1. monoclinic HfO2 in P2_1/c, No. 14, Sn-Sn pair (SnHf–SnHf): HSE (remark: some electrons of Sn_Hf–Sn_Hf(-4) may be the host's own; the host may rearrange around Sn_Hf–Sn_Hf(-4)) metastable (3-/4-) charge transition level above the VBM 4.63 eV, metastable (3-/4-) charge transition level below the CBM 1.05 eV